{"formula": "Ca3Ga2O6", "sg": "#139", "case": "substitutional N on the O site (NO) (2-fold site), 16.7% N substitution", "xc": "HSE", "computed largest spacing between adjacent energy levels near the Fermi level [eV]": 1.522, "computed E_gap (HOMO-LUMO) [eV]": 0.000, "total spin moment per cell [μB]": 1, "largest atomic spin magnetic moment [μB]": 0.648}
{"formula": "InAu2Sb", "sg": "#59", "xc": "LDA", "computed band gap Eg [eV]": 0.00}
{"formula": "Sc4ZrRu5", "sg": "#123", "case": "(110) slab, 4.5 Å slab", "xc": "HSE", "computed band gap Eg [eV]": 0.00}
{"formula": "ZrTaS2Te2", "sg": "#156", "case": "neutral Ta-on-Zr antisite defect (TaZr), 24-atom supercell", "xc": "r²SCAN", "density of electronic states g(E) within roughly 0.4 eV on either side of the Fermi level [states/eV per atom]": 0.506}
{"formula": "WCo2Ni", "case": "(100) film, thickness ≈ 9 Å, indexed as {110} in the underlying tetragonal cell, Ir substituted for the outermost Co", "xc": "GGA-PBEsol", "nearest-neighbor distance averaged over all atoms [Å]": 2.491, "separation of the outermost nuclei along the surface normal [Å]": 7.392, "shortest interatomic distance between a substituted site and the remainder of the film [Å]": 2.485}
{"formula": "Ir2ZnGa", "sg": "#225", "case": "substitutional Sn on the Ga site (SnGa), 1 out of 8", "xc": "PET-OMat-S (machine-learned potential)", "substitution energy E_sub [eV]": 0.68}
{"formula": "YPdZn", "sg": "#189", "xc": "vdW-DF3-opt2", "density of electronic states g(E) within roughly 0.2 eV on either side of the Fermi level [states/eV per atom]": 0.716}
{"formula": "MnGa4Al", "sg": "I4/mcm", "case": "neutral Al-on-Mn antisite, 24-atom cell, from the pure elements", "xc": "GGA-PBEsol", "formation energy E_f [eV]": 0.58}
{"formula": "Hf2Ga2Al", "sg": "#43", "case": "neutral Ga-on-Al antisite defect (GaAl), vs. pure elements, 30 atoms/cell", "xc": "SevenNet-l3i5 (machine-learned potential)", "formation energy E_f [eV]": 0.06}
{"formula": "zirconium monogermanide", "sg": "#63", "case": "(010) slab, 20.1 Å slab", "xc": "vdW-DF-cx", "vacuum work function [eV]": 3.21}
{"formula": "ScIn6AlN8", "sg": "C2/m", "case": "Pb substituting for In (site 2 of 3), 1 in 12", "xc": "GGA-PBEsol", "computed E_gap (HOMO-LUMO) [eV]": 0.000}
{"formula": "La8AsTe4S3", "sg": "#166", "case": "neutral La vacancy defect (VLa) (next to 3 S and 3 Te), 32-atom supercell", "xc": "HSE", "density of electronic states g(E) within roughly 0.4 eV on either side of the Fermi level [states/eV per atom]": 0.353}